Calculated properties

Pd5SnP (space group P4/mmm, No. 123), substitutional Sb on the Sn site (Sb_Sn), site fraction 1/4
functional: GGA-PBEsol
energy of substitution: 0.7 eV